According to DFT (r2SCAN), monoclinic Ni1 Pd3 Si4 (space group P21/m) has a CIE 1976 lightness of 75, an a* value of 0.00, a b* value of -1 and a C*ab of 1. According to DFT (r2SCAN), tetragonal In2 Ir5 Sn5 (space group I4mm) has a CIE 1976 lightness of 72, an a* value of 0.00, a b* value of -1 and a C*ab of 1. At the DFT (r2SCAN) level, Ti6IrPt (space group Pm-3) shows a CIE 1976 lightness of 83, an a* value of -2, a b* value of 11 and a C*ab of 11. According to DFT (r2SCAN), monoclinic C1 O1 S2 Sc4 (space group P2/m) has a CIE 1976 lightness of 52, an a* value of -2, a b* value of -11 and a C*ab of 11. According to DFT (r2SCAN), tetragonal Co1 Ir1 Si2 Y1 (space group I-4m2) has a CIE 1976 lightness of 72, an a* value of 11, a b* value of -1 and a C*ab of 11. According to r²SCAN+rVV10, La8P3Se4S (space group R-3m) has a CIE 1976 lightness of 46, an a* value of -10, a b* value of -17 and a C*ab of 20. At the DFT (r2SCAN) level, cubic Mg1 Zr7 (space group Fm-3m) shows a CIE 1976 lightness of 79, an a* value of 2, a b* value of 2 and a C*ab of 3. At the DFT (r2SCAN) level, cubic Al1 Ni1 Sn1 (space group F-43m) shows a CIE 1976 lightness of 69, an a* value of -1, a b* value of -22 and a C*ab of 22. At the r²SCAN+rVV10 level, Y5ZnTe4 (space group I4/m) shows a CIE 1976 lightness of 64, an a* value of 0.00, a b* value of 9 and a C*ab of 9. At the DFT (r2SCAN) level, monoclinic Cu5 Ni1 (space group Cm) shows a CIE 1976 lightness of 85, an a* value of 1, a b* value of 5 and a C*ab of 5. At the r²SCAN+rVV10 level, tetragonal Bi1 La1 Sr1 (space group I4/mmm) shows a CIE 1976 lightness of 67, an a* value of 0.00, a b* value of -5 and a C*ab of 5. At the DFT (r2SCAN) level, tetragonal Al1 Ir2 La1 Sc1 (space group I-4m2) shows a CIE 1976 lightness of 75, an a* value of -1, a b* value of -3 and a C*ab of 3. According to DFT (r2SCAN), hexagonal Ni2 Sn1 Te1 (space group P-6m2) has a CIE 1976 lightness of 74, an a* value of 3, a b* value of 1 and a C*ab of 3. At the DFT (r2SCAN) level, orthorhombic Au1 Ca1 Cd1 (space group Pnma) shows a CIE 1976 lightness of 83, an a* value of -4, a b* value of -1 and a C*ab of 4. According to DFT (r2SCAN), tetragonal Ca1 Co2 P2 (space group I4/mmm) has a CIE 1976 lightness of 73, an a* value of -1, a b* value of 5 and a C*ab of 5. At the DFT (r2SCAN) level, Zr4AlC2S (space group P-6m2) shows a CIE 1976 lightness of 71, an a* value of 2, a b* value of 0.00 and a C*ab of 2.